crystal, system, method, remark, energy change on moving the solute from a substitutional site in bulk NiSi2 to the segregation site [eV]
substitutional Co on the Ni sublattice at the Σ5 (310)/[001] STGB in fluorite NiSi2, "solute on the roomiest Ni site, 0.92 nm² of boundary per solute atom", r²SCAN, not checked against measurements, 0.54